W2Mo2SeTe7 [Cm, monoclinic], +1% biaxial strain in the (100) plane by r²SCAN+rVV10 → maximum first-shell bond length around tungsten 2.742 angstrom, strain perpendicular to the (100) plane -0.509 %
beta-gallium(III) selenide, +1% uniaxial strain along [010], other dimensions held by WC → theoretical bandgap 1.05 eV [experimental value: unstrained Ga2Se3 (β, Cc): band gap 1.98 eV (300 K, indirect, optical absorption)]
Ta2WMo6 [C2/m, monoclinic] by LDA (VWN) → theoretical bandgap 0.00 eV
Ba3CaPb2O8 [P-3m1, trigonal] by PBEsol (remark: doubtful: two programs disagree under PBEsol; without LO-TO splitting) → maximum zone-center phonon frequency (no LO-TO splitting) 685 cm^-1
YReNi4 [F-43m] by r²SCAN → ρ_calc 10.44 g/cc, mean nearest-neighbor separation 2.560 angstrom, cell parameter a 6.872 angstrom, average of the 16 shortest interatomic distances from the Re site 2.879 angstrom
Kr [Fm-3m] by HSE06+D3 → theoretical bandgap 8.65 eV [experimental value: Kr (solid): band gap 11.6 eV (ionization to conduction band bottom)]
CoAl3 [P63/mmc], +2.25% uniaxial strain along [0001] by HSE12s → average DOS within approximately ±0.2 eV of the Fermi level 0.148 states/eV per atom, energy relative to the unstrained structure 6.168 meV per atom, longitudinal stress in uniaxial tension (+) or compression (−) 6.344 GPa
PbSn2Te3 [Immm, orthorhombic] by WC (remark: doubtful: the gap is so narrow that the bands may be crossed or inverted) → theoretical bandgap 0.14 eV